r2SCAN meta-GGA predicts that Al₅O₆(BO₃) (#36) has a r2SCAN-calculated ε_inf of 2.58.
r2SCAN meta-GGA gives SnS₂ (#166) a r2SCAN-calculated ε_inf of 6.69. Measurements on SnS2 (P-3m1) find an electronic permittivity of 5.7 (along c, infrared reflectivity).
r2SCAN meta-GGA gives Cu2BeSiTe4 (I-42m) a r2SCAN-calculated ε_inf of 10.71.
r2SCAN meta-GGA gives Ba4Lu6O13 (Iba2) a r2SCAN-calculated ε_inf of 3.89.
r2SCAN meta-GGA predicts that MgGeTeO₆ (#163) has a r2SCAN-calculated ε_inf of 3.46.
r2SCAN meta-GGA gives Aurivillius-phase PbBi₂Nb₂O₉ (#36) a r2SCAN-calculated ε_inf of 5.83.
r2SCAN meta-GGA predicts that Ge₈Se₇S (#2) has a r2SCAN-calculated ε_inf of 12.39.
r2SCAN meta-GGA predicts that Cu₂MgGeTe₄ (#121) has a r2SCAN-calculated ε_inf of 12.38.